Computed values

TiN(111) with a complete NH monolayer at the would-be N positions, C atom (bonded to 3 H and Al; one of 2 alike) of intact adsorbed AlMe2Cl, coverage 1.08 per nm²; RPBE ΔSCF on r²SCAN+rVV10 geometries (remark: its lab check passed, but had no case like this; an idealized termination; a bond of the surface opens; the hole is probably overscreened in this small cell); core-level C 1s binding energy (from the Fermi level, calibrated to one measured line) 283.58 eV
clean, dimerized Si₀.₅Ge₀.₅(100) with p(2x2) dimer buckling, C atom (in CH3; bonded to 3 H, and to Si of the surface) of reacted AlMe2Cl (split into CH3AlCl (on Ge and Si) and CH3 (on Si)), coverage 0.82 per nm²; r²SCAN ΔSCF on r²SCAN+rVV10 geometries (remark: its lab check passed, but had no case like this; one random arrangement of the alloy; other products may be lower); core-level C 1s binding energy (from the vacuum level of the adsorbate-free surface, calibrated to one measured line) 288.84 eV
surface-hydroxylated m-HfO₂(1̄11) (2.3 OH_t and 2.3 OH_br per nm²), C atom (bonded to 3 H and N) of intact adsorbed MeNH2, coverage 0.76 per nm²; PBEsol ΔSCF on r²SCAN+rVV10 geometries (remark: its lab check passed, but had no case like this); core-level C 1s binding energy (from the vacuum level of the adsorbate-free surface, calibrated to one measured line) 291.15 eV
fluorinated wurtzite ZnO(10-10), with 11.9 F per nm², C atom (in CH3; bonded to 3 H, and to Zn of the surface) of reacted InMe3 (split into C2H6In (on F and O) and CH3 (on Zn)), coverage 0.75 per nm²; PBEsol ΔSCF on r²SCAN+rVV10 geometries (remark: its lab check passed, but had no case like this; the surface is metastable, as it has a lower form; other products may be lower); core-level C 1s binding energy (from the vacuum level of the adsorbate-free surface, calibrated to one measured line) 289.89 eV
α-quartz SiO2(10-10) with 7.6 vicinal silanols per nm², C atom (bonded to 3 H and Al; C-Al 1.96 Å) of intact adsorbed AlMe2Cl, coverage 0.76 per nm²; HSE06 ΔSCF on r²SCAN+rVV10 geometries (remark: its lab check passed, but had no case like this); core-level C 1s binding energy (from the vacuum level of the adsorbate-free surface, calibrated to one measured line) 288.97 eV
α-Al₂O₃ (0001) (hydroxylated, bridging OH: 15.3 nm⁻²), C atom (in C10H14IrO4; bonded to 3 H and C; C-C 1.50 Å; one of 2 alike) of the adsorbed product of the step O-H* + Ir(acac)3 → O-Ir(acac)2* + Hacac, coverage 0.73 per nm²; PBEsol ΔSCF on r²SCAN+rVV10 geometries (remark: its lab check passed, but had no case like this; the product may have lower forms); core-level C 1s binding energy (from the vacuum level of the adsorbate-free surface, calibrated to one measured line) 289.36 eV
bare Si(100), with buckled dimers (p(2×2)), C atom (bonded to N and 3 C; C-N 1.48 Å, C-C 1.52 to 1.53 Å) of intact adsorbed SiH2(NHtBu)2, coverage 0.42 per nm²; HSE06 ΔSCF on r²SCAN+rVV10 geometries (remark: its lab check passed, but had no case like this; at best metastable, as a reacted form is lower); core-level C 1s binding energy (from the vacuum level of the adsorbate-free surface, calibrated to one measured line) 291.41 eV
bare (100)-oriented germanium surface with asymmetric dimers in a primitive (2×2) pattern, C atom (in C6H14N; bonded to 3 H and C; one of 4 alike) of the adsorbed product of the step SiH3(NiPr2) → SiH3* + NiPr2*, coverage 0.78 per nm²; r²SCAN ΔSCF on r²SCAN+rVV10 geometries (remark: its lab check passed, but had no case like this; the product may have lower forms); core-level C 1s binding energy (from the vacuum level of the adsorbate-free surface, calibrated to one measured line) 289.23 eV
adsorbate-free Cu(111), C atom (bonded to 3 H and Si; one of 2 alike) of intact adsorbed SiMe2(OMe)2, coverage 1.14 per nm²; RPBE ΔSCF on r²SCAN+rVV10 geometries (remark: its lab check passed, but had no case like this; the hole is probably overscreened in this small cell); core-level C 1s binding energy (from the Fermi level, calibrated to one measured line) 284.87 eV
bare W(110), C atom (bonded to H, O and C, and to 2 W of the surface) of intact adsorbed benzaldehyde, coverage 0.88 per nm²; RPBE ΔSCF on r²SCAN+rVV10 geometries (remark: its lab check passed, but had no case like this); core-level C 1s binding energy (from the Fermi level, calibrated to one measured line) 285.81 eV
adsorbate-free Mo(110), C atom (bonded to H, 2 C and Hf; one of 7 alike) of intact adsorbed Hf(MeCp)2Me(OMe), coverage 0.65 per nm²; r²SCAN ΔSCF on r²SCAN+rVV10 geometries (remark: its lab check passed, but had no case like this; partly dissociated, with a bond stretched by over 18%; at best metastable, as a reacted form is lower); core-level C 1s binding energy (from the Fermi level, calibrated to one measured line) 284.77 eV
bare MgO(100), C atom (in a molecule with no bond to the surface; bonded to 3 C and Ru; one of 2 alike) of intact adsorbed Ru(EtCp)2, coverage 0.71 per nm²; r²SCAN ΔSCF on r²SCAN+rVV10 geometries (remark: its lab check passed, but had no case like this); core-level C 1s binding energy (from the vacuum level of the adsorbate-free surface, calibrated to one measured line) 289.31 eV